Calculations on gaseous Mn(O2CH)2 (name: bis(formato)manganese) with CCSD(T)//ωB97X-D3(BJ) (remark: not checked against measurements) yield an AIE of 8.95 eV.
With DFT-r2SCAN, we obtain for an O atom (bonded to 1 In and 2 Ga; 3.16 Å from the defect) at interstitial H (charge -1; as H on metal; nearest metals Ga at 1.7 Å, In at 1.9 Å, Ga at 3.0 Å, Ga at 3.3 Å and In at 3.3 Å) in amorphous In-Ga oxide (In:Ga = 1:2) (remark: such values missed their lab check; a learned potential made the glass; usually not the lowest form at this charge) a ¹⁷O quadrupolar coupling constant C_Q of 5.89 MHz and a quadrupole asymmetry parameter η of 0.36.
Calculations on the gas-phase silylation Ni(dmap)2 + SiH2Cl2 → Ni(SiHCl2)(dmap) + Hdmap (Hdmap: 1-dimethylamino-2-propanol, dmap: 1-dimethylamino-2-propoxide) with PW6B95-D3(BJ)//ωB97X-D3(BJ) (ωB97X-V for some structures) (remark: not checked against measurements) yield a TS enthalpy at 298 K vs. separated reactants (triplet path, step 1 of 2) of 41.4 kJ mol⁻¹.
With rev-vdW-DF2//r2SCAN+rVV10, we obtain for the ligand transfer F* + TiCl4 → Cl* + TiFCl3, which hands Cl to a top Al atom (originally bonded to 3 O and 3 F; already with 2 Cl in place of as many F) on fluorinated α-Al2O3(0001) with 15.3×10¹⁴ F/cm² (1.37 nm² slab cell) (remark: r2SCAN+rVV10 missed its lab check on barriers; a higher saddle may lie on the way; a lower path may exist; a surface atom is also pulled from its site; the saddle may be that of another motion) an activation energy from the adsorbed state of 1.74 eV, a transition state energy with respect to the separated reactants of 1.43 eV and a reverse barrier from the adsorbed products of 0.80 eV.
With DFT-HSE06, we obtain for a calcium–nitrogen defect pair (CaY–NO) in cubic yttrium sesquioxide (space group Ia-3) (charge -1, spin 1/2, on the Y site with 6 O at a mean 2.28 Å, about C1 symmetry, nucleus: Ca with 5 O at 2.29 to 2.41 Å and 1 N at 2.51 Å, part of the defect, 2.51 Å from the atom with the most spin) (remark: the isotropic part lacks core polarization) a Ca-43 hyperfine principal value with the smallest modulus of -8.40 MHz, a principal ⁴³Ca hyperfine coupling of middle magnitude of -8.45 MHz and a ⁴³Ca principal hyperfine constant A3 (largest in magnitude) of -18.2 MHz.
Calculations on an F atom (in F5W; bonded to W; accepting 2 H bonds from N; one of 4 alike) of the adsorbed product of the step N-H* + WF6 → N-WF5* + HF on TiN(111), with a full layer of NH in the places of the next N (coverage 1.08 per nm²) with PBEsol ΔSCF on r2SCAN+rVV10 geometries (remark: not checked against measurements; an idealized termination; the product may have lower forms) yield a ΔBE(F 1s) vs. F bonded to W in WF6(g) (adsorbate-free surface work function Φ added) of -5.82 eV.
Calculations on the reaction Al(N(CH3)2)2(dmap)* → Al(N(CH3)2)2* + dmap* on Al/Cu-terminated η2-CuAl(001) (axes b < c < a) (dmap: 1-dimethylamino-2-propoxide) with harmonic transition-state theory on RPBE//rev-vdW-DF2 (remark: the barrier may be too low, as DFT didn't follow the whole path) yield a log10 of the rate constant of the forward reaction in s⁻¹ at 200 °C of 9.3, a log10 of the rate constant of the forward reaction in s⁻¹ at 300 °C of 10.2, a log10 of the rate constant of the forward reaction in s⁻¹ at 400 °C of 10.9, a log10 of the reverse rate coefficient in s⁻¹ per surface site at 300 °C, for unit coverages of the reacting species of 7.0 and a log10 γ at 300 °C, γ = reaction probability per gas-surface collision of -4.7.
Calculations on initially bare ZrN(100) after replacing 7.2 N per nm² with O (0.84 nm² slab cell) with RPBE//r2SCAN+rVV10 yield a surface work function of 2.46 eV and a work function shift with respect to the unmodified surface of 0.33 eV.
Calculations on a carbon–nitrogen defect pair (CN–NO) in sinoite (disilicon dinitride oxide) (charge +1, spin 1/2, about C1 symmetry, nucleus: Si with 1 O at 1.62 Å and 3 N at 1.72 to 1.76 Å, 5.57 Å from the atom with the most spin) with r2SCAN on HSE06 geometries (remark: the isotropic part lacks core polarization) yield a ²⁹Si isotropic hf coupling (Axx + Ayy + Azz)/3 of -8.81 MHz and a b(²⁹Si) (A∥ = a + 2b) of -0.98 MHz.
Calculations on CH2CNH adsorbed on Al/Ru-terminated RuAl(110) with rev-vdW-DF2 yield a smallest bond length between C of the adsorbate and Ru of the surface of 2.04 Å, a smallest bond length between N of the adsorbate and Al of the surface of 1.93 Å, a smallest bond length between N of the adsorbate and Ru of the surface of 2.23 Å, an intra-adsorbate C–H bond length of 1.09 Å, a length of the C–C bond in the adsorbed state of 1.41 Å and an intra-adsorbate C–N bond length of 1.39 Å.
With PBEsol ΔSCF on r2SCAN+rVV10 geometries, we obtain for a surface O atom (bonded to 3 Hf, and to Hf of the adsorbate; 1.2 Å below the adsorbate-free surface's top heavy atom) beside reacted HfCl4 (split into Cl3Hf (on Hf and O) and Cl (on Hf)) on bare amorphous HfO2 (coverage 0.84 per nm²) (remark: its lab check passed, but had no case like this; one small patch, and a learned potential made the glass; other products may be lower) an O 1s binding energy (referenced to the vacuum level of the adsorbate-free surface, calibrated to one measured line) of 536.13 eV and a XPS chemical shift of O 1s from the substrate component of 0.35 eV.
Calculations on the intermediate in the aqueous cleavage of the Si-H bond of Si(SiH3)(OH)2-H (a cluster model of silicon) by OH⁻ with N(CH3)4⁺ (3 further explicit waters, etchant at 1 mol/L, its parts already together, associative path; at this point: adduct) with ωB97M-V/SMD//B3LYP-D4 yield a WBI of the Si–H bond to the leaving group of 0.73, a net atomic charge of the silicon centre from intrinsic atomic orbitals of 1.28 e and a q_IAO(leaving H) of -0.32 e.
Calculations on a fluorine–nitrogen defect pair (FO–NO) in tetragonal rutile tin(IV) oxide (charge +1, spin 1/2, about C2v symmetry, nucleus: Sn with 4 O at 2.01 to 2.05 Å, 1 N at 2.09 Å and 1 F at 2.24 Å, 2.09 Å from the atom with the most spin, mean of 2 alike) with DFT-HSE06 yield a local spin population from Voronoi analysis of -0.007 electrons, a local s-channel spin population (PAW-sphere projection) of -0.009 electrons, a PAW-sphere p spin population of the atom of -0.010 electrons, an atomic d spin population ρd (PAW sphere) of 0.003 electrons and a f component of the site's PAW-sphere spin magnetisation of 0.004 electrons.
With HSE06 ΔSCF on r2SCAN geometries, we obtain for an In atom (with a share of the trapped electrons; neighbours O at 2.15, 2.16, 2.17 and 2.39 Å; nearest metal In at 2.96 Å; 2.18 Å from the defect) at an O vacancy holding one H (charge -1; as H on metal; the missing O was bonded to 3 In; nearest metals In at 1.8 Å, In at 2.2 Å, In at 2.2 Å, In at 2.9 Å and In at 3.6 Å) in amorphous In-Ga-Zn oxide (In:Ga:Zn = 10:1:1) (remark: not checked against measurements; a learned potential made the glass; it may ionize in a larger cell; metals trap two of the electrons, and in HSE06 such forms are almost never as stable as charge +1; without the cell's charged background, about 0.2 eV higher per unit of positive charge) an In 3d core-level shift (CLS) from the mean In binding energy in the pristine film of -0.62 eV.
Calculations on F on N's site next to P on N's site in wurtzite GaN (space group P63mc) (charge +1, spin 1/2, about C1 symmetry, nucleus: Ga with 2 N at 1.92 Å and 1 P at 2.23 Å, with the most spin) with DD-PBE0 on HSE06 geometries (remark: this charge is never the stable one) yield a ⁶⁹Ga quadrupolar coupling constant CQ of 39.4 MHz and a local spin population from Voronoi analysis of 0.312 electrons.
With r2SCAN+rVV10 on rev-vdW-DF2 geometries, we obtain for an ordered monolayer of the phosphonic acid C12H27O3P (R-PO(OH)2 → RPO3H* + ½ H2, R = dodecyl) on bare Pd(111) (remark: not checked against measurements; r2SCAN+rVV10's magnetism here may be an artefact; a small difference, which magnifies errors; at one density or more, without spin, though the layer may be magnetic) a ΔE per added molecule (3.81 → 4.36 molecules/nm², ΔE < 0 favorable) of -1.6 eV and a ΔE per added molecule (4.36 → 5.09 molecules/nm², ΔE < 0 favorable) of -1.3 eV.
With PBE0-D3(BJ)/SMD//B3LYP-D4 with no outer waters, we obtain for the aqueous conversion of [Mg(C2H5O7P2)(H2O)4]⁻ (octahedral, singlet, ligand bound by 2 phosphoryl O, protonated at alcohol O and phosphoryl O) to [Mg(C2H5O7P2)(H2O)4]⁻ (octahedral, singlet, ligand bound by 1 alcohol OH and 1 phosphoryl O, protonated at coordinated alcohol O and phosphoryl O) (ligand, in any protonation state: 1-hydroxyethane-1,1-diphosphonate) (remark: not checked against measurements) a ΔG°(25 °C) of 7.1 kJ mol⁻¹.
Calculations on a silicon–yttrium defect pair (SiHf–YHf) in zircon-type hafnium(IV) silicate (charge -1, Cs symmetry, local vibrational mode: the only one, mostly of atoms other than the defect's Si, in a phonon gap) with PBEsol at r2SCAN's lattice (remark: its lab check passed, but had no case like this) yield a vibrational wavenumber in the harmonic approximation using a cell with 96 sites and a single k point of 707 cm-1.
With r2SCAN+rVV10, we obtain for polar orthorhombic (Pca21) HfO2 with Mg on 6.25% of the cation sites and compensating vacancies on 3.12% of the O sites (Hf30Mg2O62 SQS (one configuration), (111) film strained biaxially by 0%, collective polarization reversal with role reversal of polar and spacer layers) (remark: not checked against measurements; the band's highest image may be no saddle; another path to the same state is lower) an energy barrier for polarization reversal of 93.5 meV per formula unit.
With r2SCAN on PBEsol geometries, we obtain for randomly distributed substitutional Ta on W sites in wolfram (W) (space group Im-3m) (12.0 for every 100 atomic sites of the perfect crystal) an estimated relative weight of W states in the Fermi-level PDOS of 87 % and an estimated relative weight of Ta states in the Fermi-level PDOS of 13 %.
Calculations on interstitial K in amorphous Ni60Nb40 (atom relaxed after insertion at the largest voids, unweighted mean over sites) with DFT-r2SCAN (remark: a learned potential made the glass) yield a q_Bader(K) at the energy minimum of 0.52 e, a V_Bader(K) at the energy minimum of 13.7 Å3, a magnetic moment of K at rest (not at a saddle point) of 0 μB and a relaxed NN distance around K of 2.56 Å.
Calculations on the solute Mg on the (100) surface of Cu (space group Fm-3m) (unreconstructed, with the step along [011], on the vicinal (9 -1 1) surface with terraces 11.4 Å wide, one Mg per 7.6 Å of step, with Mg in place of a top-layer Cu atom in the terrace's middle) with DFT-PBEsol yield a vertical distance above the unrelaxed terrace plane of 0.37 Å and a minimum Mg-Cu distance of 2.62 Å.
With rev-vdW-DF2, we obtain for a 3-atom tantalum cluster supported on monolayer SnS2 in the 1T phase (best structure found, including reacted configurations) (remark: the same calculation in r2SCAN+rVV10 missed its lab check; it reacts with the surface, and a lower structure may well be missing) a per-atom dissociation energy of the supported cluster into isolated adatoms of 1.31 eV, an E_form per atom (vs. bulk metal) of -0.58 eV and an Eb = (E_slab + n E_atom − E_cluster/slab)/n of 8.83 eV.
With RPBE//r2SCAN+rVV10, we obtain for the reaction Al* + F* + C2H6(g) → Al(C2H5)* + HF(g) at a top Al atom (originally bonded to 5 F) on α-AlF3 (11-20) surface (1.39 nm² slab cell) (remark: not checked against measurements) a reaction energy of ligand uptake of 2.05 eV.